According to DFT-PBEsol, Cu1 Mg1 Sn1 [F4̄3m] has an enthalpy of formation of -0.2 eV per atom. At the r2SCAN, with independent particles level, In1 Sn1 Ta6 [Pm3̄] shows a k (film, λ = 193 nm) of 2.19, a n (film, λ = 193 nm) of 1.82 and a thickness for OD 3 at 193 nm of 49 nm. According to r2SCAN+U, ordered TiTa₀.₅Nb₀.₅O₄ [P1] has a ρ_calc of 6.10 g/cm^3 and an E_hull (compound itself excluded from the hull) of 1 meV/atom. According to r2SCAN+rVV10, the (001) Cl5 Ga3 O1 surface [P1̄] has an IP of 7.1 eV. At the DFT-r2SCAN level, CuPt3BS5 [P2221] shows a V/N of 17 Å³/atom. At the DFT-r2SCAN level, C2 Ga5 Ge1 Ta10 [Pmma] shows a rigidity modulus of 129 GPa and an elastic modulus (E) of 321 GPa. At the DFT-PBEsol level, C1 Hf2 Hg1 [P6₃/mmc] shows a rigidity modulus of 81 GPa and an elastic modulus (E) of 204 GPa. According to r2SCAN+rVV10, the (010) Br2 Cl5 Cs1 surface [P1̄] has an IP of 7.2 eV. According to phonons at Γ and the response to a field (r2SCAN+rVV10), ordered Sn₀.₅Ge₀.₅Se₀.₅S₀.₅ [Pmc2₁] has a static permittivity entered in the AMSET transport calculation of 26.4 and an effective PO phonon energy ħω_PO of 27 meV. At the DFT-r2SCAN level, ordered In₁.₅Al₀.₅F₃ [R3̄] shows an enthalpy of formation of -2.6 eV per atom. According to perturbation theory (r2SCAN), OsTe2 [Pnnm] (temperature: 300, bands: hse06, carriers: electrons, doping: 19) has an optical dielectric constant (AMSET input) of 16.3. At the r2SCAN+U level, Li1 O4 V1 Zn1 [R3] shows a ρ_calc of 3.43 g/cm^3. As measured, Li1 O4 V1 Zn1 (spinel, Fd-3m) has a density of 4.34 g/cm³ (high-pressure spinel form, X-ray density). At the r2SCAN+rVV10 level, In2 S5 Ti1 [C2/m] shows a rigidity modulus of 24 GPa and an elastic modulus (E) of 61 GPa. At the vdW-DF3-opt2 level, In1 Te4 Y2 [R3m] (NSP calculation) shows an enthalpy of formation of -1.0 eV per atom. At the TASK level, Mg2HgSe3 [P3m1] shows a calculated min. direct gap minus E_g (TASK mGGA) of 0.00 eV. At the r2SCANh level, Al7 P8 Sc1 [P4̄m2] shows a V/N of 21 Å³/atom. According to DFT-HSE06, Ga1 K1 Si7 Te12 [P1] has a calculated minimum direct energy gap of 2.47 eV, a calculated band gap with SOC of 2.40 eV, a ρ_calc of 3.14 g/cm^3 and an E_hull (compound itself excluded from the hull) of 32 meV/atom. At the DFT-r2SCAN level, LiSi6C6 [P3m1] shows a V/N of 11 Å³/atom. According to Boltzmann equation in the hybrid HSE06, 4H-SiC (temperature: 300) has a HSE06-BTE ⟨κ_l⟩ at 300 K of 434.61 W/mK, a HSE06 Boltzmann-transport lattice thermal conductivity κ_l along the poorest-conducting direction at 300 K of 366.75 W/mK, a lattice thermal conductivity anisotropy ratio κ_max/κ_min at 300 K (BTE, HSE06) of 1.28, a mean frequency-normalised phonon linewidth at 300 K from HSE06 Boltzmann transport of 0.12 % and a κ_C/(κ_P + κ_C) at 300 K (phonon BTE, HSE06) of 0.08 %. When it is measured, the thermal conductivity is 4.9 W/(cm K), or 490 W/(m K) (4H, 298 K, high purity). At the Boltzmann equation in r2SCAN+U level, B1 Mo1 O3 [R3̄c] (temperature: 300) shows a mean fractional linewidth ⟨Γ/ω⟩ at T = 300 K from the r2SCAN+U phonon Boltzmann equation of 0.58 % and a proportion of κ_lat due to intermode phonon tunnelling at 300 K (Boltzmann transport, r²SCAN+U) of 0.81 %. According to DFT-r2SCAN, Be3SiAs2Se2 [Pmc21] has a lattice thermal conductivity along the a axis at 300 K from the Boltzmann transport equation with r2SCAN of 78.16 W/mK, a b-axis κ_l at T = 300 K obtained by solving the BTE with the r²SCAN functional of 39.64 W/mK, a phonon thermal conductivity along the c axis at 300 K from r2SCAN Boltzmann transport calculations of 66.64 W/mK, a cutoff MFP giving half of the total lattice thermal conductivity at 300 K by the BTE with the r2SCAN meta-GGA of 148.4 nm, a directionally averaged lattice thermal conductivity κ_l at 300 K for a monoisotopic composition (Peierls–Boltzmann equation, r2SCAN) of 87.67 W/mK and a proportion of heat-carrying phonon scattering due to four-phonon interactions in an r2SCAN BTE calculation at 300 K of 8.4 %. At the DFT-r2SCAN level, Ga1 Na1 Te2 [I4/mcm] shows an ε_elec from r2SCAN of 8.35. According to DFT-r2SCAN, Nb4 Ti1 W2 Zn1 [P4mm] has a magnetization M of 0.0 μB/atom. According to DFT-r2SCAN, TiVO3 [R3c] (temperature: 300) has a proportion of heat-carrying phonon scattering due to four-phonon interactions in an r2SCAN BTE calculation at 300 K of 2.8 % and a cutoff MFP giving half of the total lattice thermal conductivity at 300 K by the BTE with the r2SCAN meta-GGA of 44.6 nm.